First-principles data

r²SCAN molecular dynamics predicts that the recoil ejection of Cu from the surface of clean Cu(110) surface after addition of 11.2 Cl/nm² (kick along the outward normal to the Cu atom, which has 3 Cu-Cu and 3 Cu-Cl bonds to the surface and lies 0.84 Å below the highest atom, 0.72 nm² cell at 0 K, one trajectory after a recoil of 4.862 eV, the departing fragment being the kicked atoms with any ligands that hung on them, less any that have broken away) has a restoring force acting on the outgoing fragment, t = 155.77 fs of 0.85 eV/Å, a restoring force acting on the outgoing fragment, t = 200.43 fs of 1.67 eV/Å and a restoring force acting on the outgoing fragment, t = 262.94 fs of 1.84 eV/Å.